Task: estimate the DFT-PBEsol result for CaAu2Si2 (space group I4/mmm) (on the lattice of CaAu2Ge2).
Answer: calculated band gap 0.0 eV

Q: What does DFT-PBEsol give for Ga4AlBP6 (space group P3m1)?
A: The polycrystalline shear wave velocity is 3.834 km s⁻¹ and the ΘD (elastic) is 477.3 K.